Computed values

[RPBE] boundary diffusion of Si in fcc Al along the Σ11 (332)[1-10] symmetric tilt boundary (remark: the same calculation in r2SCAN missed its lab check): segregation energy from its most stable site in bulk Al (negative if bound) = -0.24 eV